DFT results

GeN₄Sr₄ (P2₁/c, no. 14) by r2SCAN → enthalpy of formation -0.79 eV per atom